Simulation summary

With r2SCAN + spin-orbit coupling, we obtain for BiSbTe [Pnma, orthorhombic] (remark: The undoped crystal's own electrons and holes change the coefficient by 10 μV/K or more up to 10²⁰ per cm³ at 300 K, up to 10²⁰ at 600 K and up to 10²¹ at 900 K, and the second set's often at heavier doping and lower temperature too. Those values, of which some even have their sign reversed, hang on the overlap, and on giving electrons and holes the same relaxation time. r2SCAN can close a real gap. HSE06 gives these bands no gap) an intrinsic σ/τ along the a axis at 300 K of 14 ×10¹⁸ per Ω m s, an intrinsic σ/τ along the a axis at 600 K of 20 ×10¹⁸ per Ω m s, an intrinsic σ/τ along the a axis at 900 K of 26 ×10¹⁸ per Ω m s, a σ_bb/τ at zero doping and T = 300 K of 21 ×10¹⁸ per Ω m s, a σ_bb/τ at zero doping and T = 600 K of 30 ×10¹⁸ per Ω m s and a σ_bb/τ at zero doping and T = 900 K of 42 ×10¹⁸ per Ω m s.
With r2SCAN and PBEsol+U, we obtain for AuGaCr4S8 [F-43m, cubic] (remark: signs depend on the cell's orientation) a piezo coefficient d14 of -2.7 pC/N.
Calculations on Al(SeO4)F [C2/c, monoclinic] (temperature: 300 K) with r2SCAN yield a median heat-carrier MFP of 18 nm, a κ-weighted median phonon speed of 3.2 km/s and a thermal-conductivity-weighted median phonon lifetime of 5.8 ps.
With r2SCAN+rVV10, we obtain for Hg3Se2Cl2 [I213] a mean on-site interatomic force constant (IFC) for Hg of 99 N/m, a mean on-site interatomic force constant (IFC) for Se of 135 N/m and a mean on-site interatomic force constant (IFC) for Cl of 33 N/m.
With r2SCAN, we obtain for Ba2TaMoN5 [Cmc21] (at 600 K) a lattice contribution to the thermal conductivity parallel to a of 3.0 W/m·K, a κ_lat (b axis) of 0.95 W/m·K and a lattice part of the thermal conductivity along c of 1.1 W/m·K.
Calculations on electron transport in β-V2O5 with r2SCAN + spin-orbit coupling yield a Seebeck coefficient at 900 K and a carrier concentration of 1e+18 cm⁻³ of -723 μV/K, a Seebeck coefficient at 900 K and a carrier concentration of 1e+19 cm⁻³ of -525 μV/K, a Seebeck coefficient at 900 K and a carrier concentration of 1e+20 cm⁻³ of -328 μV/K and a Seebeck coefficient at 900 K and a carrier concentration of 1e+21 cm⁻³ of -145 μV/K.
With r2SCAN, we obtain for cubic LiRhO2 (remark: without LO-TO splitting) a maximum zone-center phonon frequency (no LO-TO splitting) of 538 1/cm.
Calculations on BiRh3O6 [Cmmm] (at 300 K) with r2SCAN yield a frequency below which phonons contribute 50% of κ_L in 100 nm grains of 130 1/cm and a frequency below which phonons contribute 90% of κ_L in 100 nm grains of 269 1/cm.
With r2SCAN, we obtain for Ga7AlO12 [P-1, triclinic] an rms displacement of O along the a axis at 298 K of 0.071 Å, a b-axis RMS displacement of O at 298 K of 0.071 Å and an rms displacement of O along c at 298 K of 0.070 Å.
With r2SCAN+rVV10, we obtain for BiInSe2 [C2/m, monoclinic] (remark: has imaginary modes; may be too low, without LO-TO splitting) a largest phonon frequency in the Brillouin zone of 214 1/cm.
Calculations on Ba2CaWO6 [C2/m, monoclinic] (temperature: 300 K) with r2SCAN yield a 3rd-order/2nd-order force ratio in percent for thermal displacements with classical statistics of 16, a percentage of the inverse lifetime of heat-carrying phonons due to four-phonon collisions of 26 and a coherence contribution to lattice thermal conductivity in percent of 27.
With HSE06 + spin-orbit coupling, we obtain for Ca2MgBiN [P4/mmm, tetragonal] an undoped thermopower S at 300 K with relaxation time inversely proportional to the DOS of -68 μV/K, an undoped thermopower S at 600 K with relaxation time inversely proportional to the DOS of -47 μV/K and an undoped thermopower S at 900 K with relaxation time inversely proportional to the DOS of -30 μV/K.
Calculations on SrAl2As2O7 [R32, rhombohedral] with r2SCAN yield a n_o of 1.745 and a n_c of 1.651.
Calculations on CaAlSiN3 [P21] with r2SCAN yield a powder SHG coefficient of 1.25 pm/V, a max. d_SHG (all polarizations parallel) of 2.02 pm/V and a Miller coefficient of 0.032 pm/V.
Calculations on hole transport in Y3CuSnS7 [P63, hexagonal] with HSE06 + spin-orbit coupling yield a Seebeck coefficient at 300 K and a carrier concentration of 1e+18 cm⁻³ of 555 μV/K, a Seebeck coefficient at 300 K and a carrier concentration of 1e+19 cm⁻³ of 358 μV/K, a Seebeck coefficient at 300 K and a carrier concentration of 1e+20 cm⁻³ of 172 μV/K and a Seebeck coefficient at 300 K and a carrier concentration of 1e+21 cm⁻³ of 46 μV/K.
Calculations on MoSe2 [P-6m2, hexagonal] with r2SCAN+rVV10 and r2SCAN yield a position of the strongest Raman peak of 247 1/cm, an area fraction of the most intense Raman line in per cent of 72, a Raman efficiency dS/dΩ of the most intense line of 2700 ×10⁻⁹ per cm per sr, a Raman efficiency (total) of 3700 ×10⁻⁹ per cm per sr and an average high-frequency dielectric constant ε_∞ of 12.28. Experiment gives MoSe2 (2H, P63/mmc) an electronic permittivity of 17.1 (in the basal plane, infrared reflectivity).